Within r2SCAN on r2SCAN+rVV10 geometries, the 6-cation-layer CeO2(111) slab (fluorite, Fm-3m) in vacuum (1 Zr_Ce in a bare 1×2 cell of 102 Å², dopants in the first subsurface cation layer) (remark: the same calculation in r2SCAN+rVV10 missed its lab check) is found to have a segregation energy from the film's middle (negative if favorable) of -0.036 eV per Zr.